| formula | space group | case | method | unpaired-electron count n_unp at a net charge of +2 | unpaired-electron count n_unp at a net charge of +1 | unpaired-electron count n_unp at a net charge of 0 | unpaired-electron count n_unp at a net charge of -1 |
|---|---|---|---|---|---|---|---|
| kyawthuite (BiSbO4) | C2/c | Si on Sb's site | r2SCAN with HSE06 band edges | 1 | 0.00 | 1 | 0.00 |